Simulation summary

DFT-r2SCAN predicts that the F–H complex (F_O–H_i) in HfZrO4 (Pc) (polar orthorhombic phase, Hf and Zr in alternate (001) planes, charge 0, at a 3-fold site of O, C1 symmetry, atom: the defect's F, with 1 H, 2 Hf, 2 Zr and 5 O as neighbours) has an on-site force constant (stiffest axis, with all other atoms held) of 15.1 eV/Å², an on-site force constant (middle axis, with all other atoms held) of 6.91 eV/Å² and an on-site force constant (softest axis, with all other atoms held) of 5.76 eV/Å². DFT-r2SCAN gives Au on Si's site next to C on Si's site in diamond cubic Si (Fd-3m) (charge +1, Cs but nearly C3v symmetry, atom: the defect's C, with 3 Si and 1 Au as neighbours) an on-site force constant (stiffest axis, with all other atoms held) of 15.7 eV/Å², an on-site force constant (middle axis, with all other atoms held) of 14.1 eV/Å² and an on-site force constant (softest axis, with all other atoms held) of 10.6 eV/Å². DFT-r2SCAN gives the F–F complex (F_i–F_i) in 4H-SiC (4H polytype, charge 0, C1 symmetry, atom: the defect's F nearest to C, with 1 C and 1 Si as neighbours) an on-site force constant (stiffest axis, with all other atoms held) of 33.4 eV/Å², an on-site force constant (middle axis, with all other atoms held) of 17.8 eV/Å² and an on-site force constant (softest axis, with all other atoms held) of 2.33 eV/Å². DFT-r2SCAN predicts that N on O's site next to Si on Hf's site in monoclinic HfO2 (P21/c) (charge +3, at a 3-fold site of O, C1 symmetry, atom: the defect's N, with 2 O, 1 Si and 1 Hf as neighbours) has an on-site force constant (stiffest axis, with all other atoms held) of 36.3 eV/Å², an on-site force constant (middle axis, with all other atoms held) of 20.5 eV/Å² and an on-site force constant (softest axis, with all other atoms held) of 17.1 eV/Å². DFT-r2SCAN predicts that the O–P complex (ON–PSi) in β-Si3N4 (P63/m) (charge -2, C1 symmetry, atom: the defect's O, with 2 Si as neighbours) has an on-site force constant (stiffest axis, with all other atoms held) of 47.9 eV/Å², an on-site force constant (middle axis, with all other atoms held) of 16.2 eV/Å² and an on-site force constant (softest axis, with all other atoms held) of 7.30 eV/Å². DFT-r2SCAN gives the H–O complex (H_i–O_i) in m-ZrO2 (charge -1, C1 symmetry, atom: the defect's H, with 1 O and 2 Zr as neighbours) an on-site force constant (stiffest axis, with all other atoms held) of 46.6 eV/Å², an on-site force constant (middle axis, with all other atoms held) of 3.55 eV/Å², an on-site force constant (softest axis, with all other atoms held) of 2.30 eV/Å² and a harmonic zero-point energy with H less that with D of 94 meV. DFT-r2SCAN gives the H–H complex (H_i–H_i) in β-Ga2O3 (charge 0, Cs symmetry, atom: one of the defect's two H, with 1 H as neighbours) (remark: the structure may be metastable in r2SCAN) an on-site force constant (stiffest axis, with all other atoms held) of 36.9 eV/Å², an on-site force constant (middle axis, with all other atoms held) of 3.02 eV/Å², an on-site force constant (softest axis, with all other atoms held) of 2.54 eV/Å² and a harmonic zero-point energy with H less that with D of 74 meV. DFT-r2SCAN gives interstitial F next to interstitial H in α-quartz SiO2 (P3221) (charge 0, C1 symmetry, atom: the defect's H, with 1 O as neighbours) an on-site force constant (stiffest axis, with all other atoms held) of 47.0 eV/Å², an on-site force constant (middle axis, with all other atoms held) of 3.46 eV/Å², an on-site force constant (softest axis, with all other atoms held) of 0.78 eV/Å² and a harmonic zero-point energy with H less that with D of 88 meV. DFT-r2SCAN gives the C–N complex (CAl–NO) in corundum (Al2O3) (charge -2, C1 symmetry, atom: the defect's N, with 1 C and 3 Al as neighbours) an on-site force constant (stiffest axis, with all other atoms held) of 85.8 eV/Å², an on-site force constant (middle axis, with all other atoms held) of 15.9 eV/Å² and an on-site force constant (softest axis, with all other atoms held) of 8.74 eV/Å². DFT-r2SCAN predicts that the F–vacancy complex (FO–VO) in sinoite (Si2N2O) (charge +1, C1 but nearly Cs symmetry, atom: the defect's F, with 2 Si as neighbours) has an on-site force constant (stiffest axis, with all other atoms held) of 14.7 eV/Å², an on-site force constant (middle axis, with all other atoms held) of 5.02 eV/Å² and an on-site force constant (softest axis, with all other atoms held) of 3.82 eV/Å². DFT-r2SCAN predicts that the Si–N complex (Si_Ga–N_i) in wurtzite GaN (P63mc) (charge 0, Cs symmetry, atom: the defect's Si, with 4 N as neighbours) has an on-site force constant (stiffest axis, with all other atoms held) of 43.9 eV/Å², an on-site force constant (middle axis, with all other atoms held) of 30.5 eV/Å² and an on-site force constant (softest axis, with all other atoms held) of 26.6 eV/Å². DFT-r2SCAN predicts that an interstitial H atom (H_i) in HfSiO4 (I41/amd) (charge +1, C1 symmetry, atom: the defect's H, with 1 O and 1 Hf as neighbours) has an on-site force constant (stiffest axis, with all other atoms held) of 35.5 eV/Å², an on-site force constant (middle axis, with all other atoms held) of 5.43 eV/Å², an on-site force constant (softest axis, with all other atoms held) of 2.30 eV/Å² and a harmonic zero-point energy with H less that with D of 90 meV. DFT-r2SCAN gives the vacancy–H complex (V_B–H_i) in h-BN (P63/mmc) (at the measured lattice, charge 0, Cs symmetry, atom: the defect's H, with 1 N as neighbours) an on-site force constant (stiffest axis, with all other atoms held) of 38.3 eV/Å², an on-site force constant (middle axis, with all other atoms held) of 5.13 eV/Å², an on-site force constant (softest axis, with all other atoms held) of 0.75 eV/Å² and a harmonic zero-point energy with H less that with D of 85 meV.